DFT results

Formula & Symmetry & System & Theory & Remark & Net spin on all the As atoms [electrons] & Net spin on all the Ga atoms [electrons] & Net spin on all the N atoms [electrons] & Net spin on all the Si atoms [electrons] \\
\hline
zinc-blende GaAs & F-43m & N on As's site next to Si on Ga's site, charge 0, spin 1/2, about Cs symmetry & PBEsol on HSE06 geometries & this charge is never the stable one; probably depends on the cell's size & 0.41 & 0.46 & 0.06 & 0.07 \\